Ru(0001) surface with a 1/4 ML p(2×2) oxygen adlayer in hcp hollow sites, surface Ru atom (bonded to O and 9 Ru, and to Ge of the adsorbate; 1.1 Å below the adsorbate-free surface's top heavy atom) beside reacted GeH4 (split into GeH3 (on Ru) and H (on Ru)), coverage 0.99 per nm² by r²SCAN on r²SCAN+rVV10 geometries (remark: other products may be lower) => Bader charge of Ru (ground state) 0.23 e, Bader charge of Ru (with the core hole, counting its charge) -0.09 e
clean (110)-oriented RuAl surface, surface Ru atom (bonded to 6 Al and 4 Ru, and to Cl of the adsorbate; 0.2 Å above the adsorbate-free surface's top heavy atom; one of 4 alike) beside intact adsorbed HfCl4, coverage 1.00 per nm² by r²SCAN on r²SCAN+rVV10 geometries (remark: at best metastable, as a reacted form is lower) => Bader charge of Ru (ground state) -1.49 e, Bader charge of Ru (with the core hole, counting its charge) -1.35 e